DFT results

* Ta₂Ni₃S₈ [Pbam]: r2SCAN meta-GGA computed direct band gap 0.82 eV, computed band gap in the presence of spin-orbit coupling 0.70 eV
* MgAs₂ [I4₁22]: r2SCAN + spin-orbit coupling Seebeck coefficient S_a of the undoped material at 600 K -608 μV K⁻¹, Seebeck coefficient S_a of the undoped material at 900 K -490 μV K⁻¹, undoped thermopower at 600 K with ∇T along c -325 μV K⁻¹, undoped thermopower at 900 K with ∇T along c -261 μV K⁻¹
* Ag2CdSiTe4 [I-42m], holes: HSE06 + spin-orbit coupling maximum S²σ/τ at 300 K 8.2 ×10¹⁰ W/(m K² s), maximum S²σ/τ at 600 K 25 ×10¹⁰ W/(m K² s), maximum S²σ/τ at 900 K 43 ×10¹⁰ W/(m K² s)
* ordered W₀.₇₅Mo₀.₂₅ [Fm-3m]: PBEsol + spin-orbit coupling energy below which phonons contribute half of the electrical resistivity at 77 K 20 meV
* RhTeCl [C2/m], temp. 600 K: r2SCAN+rVV10 median group velocity of heat-carrying phonons along the direction of highest thermal conductivity 1.8 km s⁻¹, median relaxation time of heat-carrying phonons along the highest-κ direction 7.5 ps
* Zn₅In₂Te₈ [I-4m2]: r2SCAN+rVV10 and r2SCAN max. longitudinal piezo coefficient e 0.00 C/m², effective d_33 along the optimum direction 0.0 pC/N, max. shear d coefficient 0.6 pC/N, magnitude of the piezoelectric charge constant under hydrostatic pressure 0.0 pC/N, longitudinal g_max 0.4 mV m/N, maximum thickness-mode electromechanical coupling coefficient k_t² 0.0 %
* chalcopyrite ZnSiP2 [I-42d], electrons: PBEsol on HSE06 bands μ_drift (300 K) 700 cm²/(V s), weighted carrier mobility at 300 K 200 cm²/(V s), diffusivity at 300 K 18 cm²/s, momentum relaxation time at 300 K 140 fs, acoustic-phonon resistivity share ρ_ac/ρ to the nearest 5% 15, transport effective mass at 300 K 0.36 m_0
* Ba2LuSbO6 [Fm-3m]: r2SCAN meta-GGA mean on-site interatomic force constant (IFC) for Ba 98 N/m, mean on-site interatomic force constant (IFC) for Lu 265 N/m, mean on-site interatomic force constant (IFC) for Sb 582 N/m, mean on-site interatomic force constant (IFC) for O 178 N/m